Formula & Space group & Case & Functional & Mean in-plane stress, positive in tension [GPa] \\
\hline
Zn₅C₂Te & P-62m & under biaxial strain of -3% in the (0001) plane, other dimensions fixed & PBE & -5.338 \\